Crystal & Space group & Functional & per-atom electron population of the occupied Sn(5s) states & Normalized first moment of the occupied Sn 5s projected density of states about E_F [eV] & per-atom electron population of the occupied Sn(5p) states & Normalized first moment of the occupied Sn 5p projected density of states about E_F [eV] & per-atom electron population of the occupied Bi(6s) states & Normalized first moment of the occupied Bi 6s projected density of states about E_F [eV] \\
\hline
SnBiSb₂ & #123 & r²SCAN+rVV10 & 1.6 & -6.90 & 2.3 & -3.34 & 1.9 & -11.06 \\